A neutral Rh-on-Ga antisite (site 3 of 3) in Sr2Rh3CuGa4 (P-4m2) (30-atom cell) was studied in r²SCAN, where its density of states within about 0.4 eV of the Fermi level equals 0.520 states/eV per atom.
Ga$_{3}$Zn$_{4}$Ba$_{2}$Ge (C222) was studied in HSE06, where its density of states within about 0.4 eV of the Fermi level equals 0.377 states/eV per atom.
Sc4As2PS (Imma) was studied in PBEsol, where its formation energy equals -1.63 eV per atom.
A neutral Ge vacancy (site 3 of 3) in Sn2Ge3SeTe4 (Cm) (30-atom cell, from the pure elements) was studied in HSE06 (remark: doubtful: it includes the strain energy of another functional's geometry), where its formation energy equals 0.45 eV.
Within HSE06, neutral V$_{Sb}$ (site 2 of 3) in Ga$_{7}$P$_{4}$Sb$_{3}$ (Cm) (supercell size: 42 atoms) (remark: doubtful) is found to have a net spin moment of the cell of 1 μB.
Neutral V$_{O}$ (site 2 of 2) in CdSr$_{2}$O$_{3}$ (Immm) (supercell size: 30 atoms) was studied in PBEsol, where its theoretical widest gap near the Fermi level equals 1.254 eV and its theoretical gap between filled and empty levels equals 1.254 eV.
Si$_{Ge}$ (next to 5 Ge, 2 Mo and 3 Ti) in Mo$_{2}$TiGe$_{6}$ (C222) (1-in-24 replacement) was studied in SevenNet-0 (machine-learned potential), where its substitution energy equals -0.39 eV.
Cr$_{Ti}$ in rhombohedral TiBaO$_{3}$ (11.1% Cr doping) was studied in r²SCAN, where its net spin moment of the cell equals 2 μB and its largest spin moment on one atom equals 1.798 μB.
Within SOGGA11, P$_{S}$ (site 2 of 4) in ordered HfSSe$_{0.5}$Te$_{0.5}$ (P1) (1-in-8 replacement) is found to have a density of states within about 0.4 eV of the Fermi level of 0.226 states/eV per atom.
Within HSE06, TaTiBa$_{2}$O$_{6}$ (Fm$\bar{3}$m) (remark: doubtful) is found to have a density of states within about 0.4 eV of the Fermi level of 0.189 states/eV per atom.
The (1 0 0) face of Cs3TaO4 (No. 121) (9.2 Å thick film) was studied in r2SCAN+D3(BJ)-ATM, where its electron affinity equals 1.65 eV.
Pt$_{Al}$ in beta1-AlCu$_{3}$ (1-in-8 replacement) was studied in r²SCAN, where its density of states within about 0.4 eV of the Fermi level equals 0.256 states/eV per atom.